According to CCSD(T)//ωB97X-D3(BJ), the gas-phase dissociation YMe3 → YMe2 + CH3 (remark: not checked against measurements) has a BDE(0 K) of 2.82 eV.
According to CCSD(T)//ωB97X-D3(BJ), the gas-phase dissociation BMe2(AsH3) → BMe(AsH3) + CH3 (remark: not checked against measurements; a ground state's spin is unsure; the neutral has a lower form) has a BDE(0 K) of 3.50 eV.
At the B2GP-PLYP-D3(BJ)//ωB97X-D3(BJ) level, the gas-phase dissociation GeH3(NMe2) → GeH2(NMe2) + H (remark: not checked against measurements) shows a BDE(0 K) of 3.28 eV.
According to B2GP-PLYP-D3(BJ)//ωB97X-D3(BJ), the gas-phase dissociation Si(NH2)(OMe)2 → Si(NH2)(OMe) + OCH3 (remark: not checked against measurements) has a BDE(0 K) of 2.82 eV.